{"formula": "LaRhZn", "sg": "Pnma", "xc": "DFT (r2SCAN)", "remark": "metallic, and in good metals electrons carry most of the heat", "Pugh's ratio B/G": 3.20, "longitudinal sound velocity v_L [km s⁻¹]": 3.87, "shear sound velocity [km s⁻¹]": 1.82, "v_m [km s⁻¹]": 2.05, "Debye temperature (Θ_D) [K]": 222, "lower limit of lattice thermal conductivity [W/(m·K)]": 0.56}
{"formula": "La2GeI2", "sg": "R-3m", "xc": "r2SCAN+rVV10", "Pugh's ratio B/G": 1.73, "longitudinal sound velocity v_L [km s⁻¹]": 2.84, "shear sound velocity [km s⁻¹]": 1.62, "v_m [km s⁻¹]": 1.80, "Debye temperature (Θ_D) [K]": 160, "lower limit of lattice thermal conductivity [W/(m·K)]": 0.30}
{"formula": "La3SbAs2", "sg": "Immm", "xc": "r2SCAN+rVV10", "remark": "metallic, and in good metals electrons carry most of the heat", "Pugh's ratio B/G": 1.64, "longitudinal sound velocity v_L [km s⁻¹]": 4.42, "shear sound velocity [km s⁻¹]": 2.56, "v_m [km s⁻¹]": 2.85, "Debye temperature (Θ_D) [K]": 269, "lower limit of lattice thermal conductivity [W/(m·K)]": 0.54}
{"formula": "LaCrSeO6", "sg": "P-31c", "xc": "r2SCAN+U", "Pugh's ratio B/G": 2.50, "longitudinal sound velocity v_L [km s⁻¹]": 6.67, "shear sound velocity [km s⁻¹]": 3.41, "v_m [km s⁻¹]": 3.82, "Debye temperature (Θ_D) [K]": 489, "lower limit of lattice thermal conductivity [W/(m·K)]": 1.4}